Calculated properties

| formula | symmetry | case | method | remark | result |
|---|---|---|---|---|---|
| In<sub>3</sub>Ti | I4/mmm | - | LDA | - | mean density of states in a window of roughly ±0.2 eV centred on E<sub>F</sub> 0.538 states/eV per atom; mean carrier speed at the Fermi energy 4.285 10⁵ m/s |
| ordered HfTaTe<sub>0.25</sub>Se<sub>0.75</sub> | I4mm | - | rVV10 | - | mean density of states in a window of roughly ±0.4 eV centred on E<sub>F</sub> 0.622 states/eV per atom; enthalpy of mixing ΔH<sub>mix</sub> from the P4/nmm end members HfTaSe and HfTaTe 2.230 meV per atom |
| ThOHCl | R-3m | sheet, 3 layers | rVV10 | - | calculated E<sub>g</sub> 3.6 eV |
| ScTiP | P4/nmm | (101) surface, 13.1 Å film | r²SCAN | - | workfunction 3.1 eV |
| ordered Zr<sub>0.8</sub>Ti<sub>0.2</sub>C | I4/mmm | - | GGA-PBEsol | - | compression modulus 239 GPa |
| Cd<sub>6</sub>S<sub>2</sub>Se<sub>3</sub>Te | P31m | - | GGA-PBEsol | - | volume per atom 28 Å3/atom |
| In<sub>2</sub>BP<sub>3</sub> | I-4m2 | zinc atom occupying an indium lattice site, 1 in every 10 substituted | r²SCAN | doubtful: the moment doesn't fit the electron count, so bands are partly filled on this k-mesh | calculated largest gap near E<sub>F</sub> 0.448 eV; calculated energy separation between the highest filled and lowest empty states 0.000 eV |
| La2Au3Zn4Ga | P-4m2 | neutral Au-on-La antisite, 30-atom cell, from the pure elements | MACE-MPA-0 (machine-learned potential) | - | formation energy E<sub>f</sub> 2.9 eV |
| ordered Ta<sub>0.5</sub>Nb<sub>0.5</sub>W<sub>0.5</sub>Mo<sub>0.5</sub> | P4mm | (110)-oriented surface, 6.8 Å thick layer | r2SCAN+SOC | - | calculated E<sub>g</sub> 0.0 eV |
| ordered WS<sub>0.25</sub>Te<sub>1.75</sub> | Pm | neutral sulfur-on-tellurium antisite (site 5 of 7), 24-atom host supercell, chemical potentials taken from the elemental phases | rVV10 | - | formation energy E<sub>f</sub> -1.3 eV |
| β-KBH<sub>4</sub> | - | (001)-oriented surface, 13.0 Å thick layer | HISS | - | VBM depth below vacuum 8.1 eV |
| Sc5Ag4In | P4/mmm | (110) surface, 4.8 Å film | LDA | - | mean density of states in a window of roughly ±0.2 eV centred on E<sub>F</sub> 1.300 states/eV per atom |
| wurtz-stannite HgCu<sub>2</sub>SiS<sub>4</sub> | - | indium atom occupying a mercury lattice site, 1 in every 4 substituted | r²SCAN | - | ΔE<sub>sub</sub> 0.0 eV |
| Al<sub>4</sub>Ni<sub>2</sub>PtIr | Cm | copper atom occupying a nickel lattice site (next to 8 Al, 4 Ir, 1 Ni and 1 Pt), 1 in every 8 substituted | r²SCAN | - | a 5.801 Å; b 5.797 Å; lattice parameter c 6.849 Å; mean dopant–neighbour distance over the 14 closest atoms 2.759 Å; volume change per atom 0.469 % |
| Zn<sub>4</sub>Sc<sub>2</sub>YMg | R-3m | - | SG4 | - | mean density of states in a window of roughly ±0.2 eV centred on E<sub>F</sub> 0.698 states/eV per atom |
| In<sub>5</sub>Ni | I4/mcm | lead atom occupying an indium lattice site (10-fold site), 1 in every 20 substituted | HSE | doubtful: it includes the strain energy of another functional's geometry | ΔE<sub>sub</sub> 0.5 eV |
| Ga<sub>2</sub>Pd<sub>2</sub>LaBa | - | film, in (11-20) orientation,, film thickness ~9 Å | WC | - | mean density of states in a window of roughly ±0.2 eV centred on E<sub>F</sub> 0.717 states/eV per atom |
| YPt2Si | Pnma | - | HSE | - | mean density of states in a window of roughly ±0.4 eV centred on E<sub>F</sub> 0.292 states/eV per atom |
| V<sub>2</sub>Ta Laves phase | Fd-3m | antimony atom occupying a vanadium lattice site, 1 in every 16 substituted | HISS | - | mean density of states in a window of roughly ±0.4 eV centred on E<sub>F</sub> 0.459 states/eV per atom |
| ordered PtSSe<sub>0.5</sub>Te<sub>0.5</sub> | P2/m | neutral sulfur-on-tellurium antisite, simulation box of 24 atoms | LDA | - | mean density of states in a window of roughly ±0.4 eV centred on E<sub>F</sub> 0.187 states/eV per atom |
| scheelite-type WBaO<sub>4</sub> | - | cesium atom occupying a barium lattice site, 1 in every 4 substituted | LDA | - | total magnetization of the cell 0.998 Bohr magnetons; largest on-site spin moment 0.091 Bohr magnetons |
| AuZr<sub>2</sub>Ge<sub>2</sub> | P4/mbm | - | GGA-PBEsol | - | ΔH<sub>f</sub> -0.7 eV atom⁻¹ |
| Bi<sub>2</sub>RuCaO<sub>8</sub> | P2/m | neutral calcium-on-bismuth antisite, 24-atom host supercell, chemical potentials taken from the elemental phases | r²SCAN | - | formation energy E<sub>f</sub> -3.4 eV |
| NaO<sub>2</sub>Cl | C2/c | (100)-oriented surface, 11.6 Å thick layer | HSE12 | - | conduction band minimum below the vacuum level 1.4 eV |